First-principles data

## SrCuTeF [P4/nmm], +2.4% uniaxial strain along [100], other dimensions held
GGA-PBEsol results
calculated VBM–CBM gap: 1.28 eV